First-principles data

gas-phase reaction NiCl2(cod) → NiCl2 + cod, cod: 1,5-cyclooctadiene
functional: a collision-limit estimate on CCSD(T)//PBE0-D3(BJ)
remark: not checked against measurements; a ground state's spin is unsure; the program warned about an electronic state
maximum possible log10 k∞ at 200 °C, k∞ in s⁻¹: 3.8
maximum possible log10 k∞ at 300 °C, k∞ in s⁻¹: 6.3
maximum possible log10 k∞ at 400 °C, k∞ in s⁻¹: 8.1

the gas-phase reaction [Y(SiH3)3]2 → 2 Y(SiH3)3
functional: a collision-limit estimate on ωB97M-V//PBE0-D3(BJ)
remark: not checked against measurements
maximum possible log10 k∞ at 200 °C, k∞ in s⁻¹: -16.7
maximum possible log10 k∞ at 300 °C, k∞ in s⁻¹: -9.9
maximum possible log10 k∞ at 400 °C, k∞ in s⁻¹: -5.2

gas-phase reaction WCp2H2 → WCpH2 + Cp
functional: a collision-limit estimate on ωB97M(2)//PBE0-D3(BJ)
remark: not checked against measurements; far from the other functionals; a ground state's spin is unsure
maximum possible log10 k∞ at 200 °C, k∞ in s⁻¹: -40.6
maximum possible log10 k∞ at 300 °C, k∞ in s⁻¹: -29.4
maximum possible log10 k∞ at 400 °C, k∞ in s⁻¹: -21.6

gas-phase reaction PtCl3 → PtCl2 + Cl
functional: a collision-limit estimate on CCSD(T)//PBE0-D3(BJ)
remark: not checked against measurements; spin-orbit coupling is treated only roughly; the program warned about an electronic state
maximum possible log10 k∞ at 300 °C, k∞ in s⁻¹: -0.7
maximum possible log10 k∞ at 400 °C, k∞ in s⁻¹: 1.7

gas-phase reaction WOF4(AsH3) → WOF4 + AsH3
functional: a collision-limit estimate on ωB97M(2)//PBE0-D3(BJ)
remark: not checked against measurements
maximum possible log10 k∞ at 200 °C, k∞ in s⁻¹: 12.6

the gas-phase reaction Rh(Me-amd)(CO)2 → Rh(Me-amd)(CO) + CO, Me-amd: N,N'-dimethylacetamidinato
functional: a collision-limit estimate on PBE0-D3(BJ)
remark: not checked against measurements
maximum possible log10 k∞ at 300 °C, k∞ in s⁻¹: -2.1
maximum possible log10 k∞ at 400 °C, k∞ in s⁻¹: 0.9

the gas-phase reaction Mo(CO)5(PH3) → Mo(CO)5 + PH3
functional: a collision-limit estimate on ωB97M(2)//PBE0-D3(BJ)
remark: not checked against measurements
maximum possible log10 k∞ at 200 °C, k∞ in s⁻¹: 1.0
maximum possible log10 k∞ at 300 °C, k∞ in s⁻¹: 3.9
maximum possible log10 k∞ at 400 °C, k∞ in s⁻¹: 5.9

gas-phase reaction Ag(iPr-amd) → Ag + iPr-amd, iPr-amd: N,N'-diisopropylacetamidinato
functional: a collision-limit estimate on PBE0-D3(BJ)
remark: not checked against measurements
maximum possible log10 k∞ at 300 °C, k∞ in s⁻¹: 0.4
maximum possible log10 k∞ at 400 °C, k∞ in s⁻¹: 2.9

the gas-phase reaction Fe(CO)4(thf) → Fe(CO)3(thf) + CO, thf: tetrahydrofuran
functional: a collision-limit estimate on CCSD(T)//PBE0-D3(BJ)
remark: not checked against measurements; a ground state's spin is unsure; a large T1 diagnostic; the program warned about an electronic state
maximum possible log10 k∞ at 200 °C, k∞ in s⁻¹: 6.3
maximum possible log10 k∞ at 300 °C, k∞ in s⁻¹: 8.7
maximum possible log10 k∞ at 400 °C, k∞ in s⁻¹: 10.3

the gas-phase reaction Ta(NMe2)5 → Ta(NMe2)4 + NMe2
functional: a collision-limit estimate on ωB97M-V//PBE0-D3(BJ)
remark: not checked against measurements
maximum possible log10 k∞ at 400 °C, k∞ in s⁻¹: -0.6

gas-phase reaction Ir(C5Me5)(CO)2 → Ir(C5Me5)(CO) + CO
functional: a collision-limit estimate on CCSD(T)//PBE0-D3(BJ)
remark: not checked against measurements; a ground state's spin is unsure
maximum possible log10 k∞ at 400 °C, k∞ in s⁻¹: -2.5

gas-phase reaction RhCp(CO)(NCMe) → RhCp(NCMe) + CO, NCMe: acetonitrile
functional: a collision-limit estimate on r2SCAN-D4//PBE0-D3(BJ)
remark: not checked against measurements
maximum possible log10 k∞ at 300 °C, k∞ in s⁻¹: -2.8
maximum possible log10 k∞ at 400 °C, k∞ in s⁻¹: 0.4

the gas-phase reaction InMeCl2 → InCl2 + Me
functional: a collision-limit estimate on PBE0-D3(BJ)
remark: not checked against measurements
maximum possible log10 k∞ at 200 °C, k∞ in s⁻¹: -10.3
maximum possible log10 k∞ at 300 °C, k∞ in s⁻¹: -5.4
maximum possible log10 k∞ at 400 °C, k∞ in s⁻¹: -2.0

gas-phase reaction TaCl → Ta + Cl
functional: a collision-limit estimate on CCSD(T)//PBE0-D3(BJ)
remark: not checked against measurements; spin-orbit coupling is treated only roughly; a ground state's spin is unsure; a large T1 diagnostic; the program warned about an electronic state
maximum possible log10 k∞ at 200 °C, k∞ in s⁻¹: -29.5
maximum possible log10 k∞ at 300 °C, k∞ in s⁻¹: -21.8
maximum possible log10 k∞ at 400 °C, k∞ in s⁻¹: -16.4

gas-phase reaction LaCp2(iPr) → LaCp2 + iPr
functional: a collision-limit estimate on CCSD(T)//PBE0-D3(BJ)
remark: not checked against measurements; a large T1 diagnostic
maximum possible log10 k∞ at 200 °C, k∞ in s⁻¹: -6.2
maximum possible log10 k∞ at 300 °C, k∞ in s⁻¹: -1.5
maximum possible log10 k∞ at 400 °C, k∞ in s⁻¹: 1.9

gas-phase reaction Zr(NH2)(OMe)3 → Zr(NH2)(OMe)2 + OMe
functional: a collision-limit estimate on ωB97M-V//PBE0-D3(BJ)
remark: not checked against measurements
maximum possible log10 k∞ at 200 °C, k∞ in s⁻¹: -32.7
maximum possible log10 k∞ at 300 °C, k∞ in s⁻¹: -23.7
maximum possible log10 k∞ at 400 °C, k∞ in s⁻¹: -17.4